{"compound": "wurtzite gallium nitride", "system": "Fe–F complex (Fe_Ga–F_i), charge -1, spin 5/2, about Cs symmetry, nucleus: Ga with 4 N at 1.91 to 1.95 Å, 3.2 Å from the atom with the most spin, mean of 2 alike", "method": "DD-PBE0 on HSE06 geometries", "e²qQ/h for ⁶⁹Ga [MHz]": -7.69, "spin density integrated over the atom's Voronoi cell [electrons]": 0.007}
{"compound": "w-aluminum nitride", "system": "Y–Zn complex (Y_Al–Zn_Al), charge 0, spin 1/2, about Cs symmetry, nucleus: N with 4 Al at 1.85 to 1.91 Å, 2.85 Å from the atom with the most spin, mean of 2 alike", "method": "r2SCAN on HSE06 geometries", "e²Qq/h (¹⁴N) [MHz]": -0.37, "spin density integrated over the atom's Voronoi cell [electrons]": 0.023}
{"compound": "β-gallium(III) oxide", "system": "Be–Ge complex (Be_Ga–Ge_Ga), lowest-energy structure taken separately for each charge", "method": "DD-r2SCAN", "remark": "not checked against measurements", "(0/+1) level relative to the valence band maximum [eV]": 1.65, "pressure dependence of the (+1/0) level above EV, d(ET − EV)/dP [meV/GPa]": -7, "pressure coefficient of EC − ε(+1/0) [meV/GPa]": 52}
{"compound": "OSG (SiCOH) with one methyl group per three Si atoms (modeled as Si30C10O55H30)", "system": "reaction Si-O + HBr → Si-Br + H-O of one molecule with one Si-O bond, at one 1.63 Å bond picked for a low product, with the attacked Si bonded to 3 O and 1 C, and the leaving O to 2 Si at an angle of 151° to the bond, in the product", "method": "r2SCAN+rVV10", "remark": "the glass is a bond-switching model", "attacked-Si Bader charge [e]": 3.03, "Bader charge on the leaving O atom [e]": -1.45, "net Bader charge on the reacting molecule's Br [e]": -0.70, "net Bader charge on the transferring H [e]": 0.63}